DFT results

formula & space group & system & method & remark & result & experiment \\
\hline
LiSbTe2 & P-3m1 & - & r2SCAN+rVV10 & - & net moment 0.00 μB/atom & - \\
CuReO4 & Pbcn & (010) surface & r2SCAN+U+rVV10 & - & surface energy 0.29 J/m2 & - \\
Ba$_{31}$Se$_{32}$ & #38 & - & r2SCAN+rVV10 & - & density 4.90 g/cm³; energy above competing phases 52 meV/atom; cohesive energy 4.77 eV/atom & - \\
Mo$_3$SeF$_{24}$ & #225 & - & optB86b-vdW & - & energy of formation -2.34 eV/atom & - \\
Ag$_2$HgSnSe$_2$S$_2$ & #5 & (20$\bar{1}$) face & r2SCAN+rVV10 & perhaps lowered by a distortion & surface energy 0.43 J/m2 & - \\
Al3SbTe3 & R3m & neutral Al vacancy, Al-rich & r2SCAN+rVV10 & - & defect formation energy 1.77 eV & - \\
CaAl4SnSi4O16 & P-3 & - & r2SCAN+rVV10 & - & volume 13.1 Å³/atom & - \\
CsTi$_9$C$_6$O$_6$ & #12 & - & r2SCAN meta-GGA & - & net moment 0.00 μB/atom & - \\
LiMgMnIn12Al2As16 & Fmm2 & - & r2SCAN+rVV10 & the magnetic order is undecided & net moment 0.12 μB/atom & - \\
CoPd$_2$Pt$_2$ & #166 & (0001) face & RPBE & - & adsorption energy of whole O2 in RPBE -0.29 eV & - \\
SrSn$_2$As$_2$ & #166 & - & r2SCAN+rVV10 & - & shear modulus 35 GPa; Young's modulus 85 GPa & - \\
tetragonal chromium monoboride & - & - & r2SCAN meta-GGA & - & energy of formation -0.42 eV/atom & CrB (orthorhombic, Cmcm): formation enthalpy = -75.4 kJ/mol, or -0.391 eV/atom \\
Ba$_5$Ru$_2$O$_9$I$_2$ & #194 & - & r2SCAN meta-GGA & - & calculated least direct gap 1.57 eV & - \\
W2NiPt3 & Pmmn & - & r2SCAN meta-GGA & - & density 19.31 g/cm³; energy above competing phases 33 meV/atom; cohesive energy 6.52 eV/atom; states at Fermi level 0.54 per eV per atom & - \\
ordered BeSe$_{0.5}$S$_{0.5}$ & #26 & - & HSE06 hybrid DFT & - & complexity factor of the holes in HSE06 1.3; hole mass in HSE06, in the lightest direction 0.26 mₑ; hole mass in HSE06, in the heaviest direction 1.58 mₑ; least vertical distance from the holes' band to the next, near its edge, in HSE06 0.18 eV; assured complexity factor of the holes in HSE06 1.3; assured density-of-states mass of the holes in HSE06 0.62 mₑ & - \\
GdBi$_{17}$Te$_{17}$Se$_{18}$S & #1 & - & HSE06 hybrid DFT & - & calculated band gap 0.37 eV & - \\
CaY$_4$N$_4$ & #160 & - & r2SCAN meta-GGA & - & density 4.88 g/cm³; energy above competing phases 84 meV/atom; cohesive energy 5.85 eV/atom & - \\
Ag$_7$CmV$_7$MoO$_8$F$_{32}$ & #1 & - & r2SCAN meta-GGA & - & density 4.96 g/cm³; energy above competing phases 26 meV/atom; cohesive energy 4.60 eV/atom & - \\
Ag$_2$MgGeO$_4$ & #7 & - & r2SCAN meta-GGA & - & calculated band gap 1.00 eV & - \\
KNiH$_9$C$_2$O$_{10}$ & #2 & - & r2SCAN+U & - & volume 8.9 Å³/atom & - \\
Y$_3$Sc$_7$O$_{14}$ & #1 & - & r2SCAN meta-GGA & - & density 4.79 g/cm³; energy above competing phases 28 meV/atom; cohesive energy 7.08 eV/atom; states at Fermi level 0.11 per eV per atom & - \\
Co$_3$Ir & #38 & - & r2SCAN meta-GGA & - & bulk modulus 237 GPa & - \\
SnGe9 & P21 & - & r2SCAN meta-GGA & - & volume 24.0 Å³/atom & - \\
B20 osmium monosilicide & - & - & r2SCAN meta-GGA & - & density 13.46 g/cm³; energy above competing phases -2 meV/atom; cohesive energy 6.77 eV/atom & density = 13.71 g/cm³ (FeSi type) \\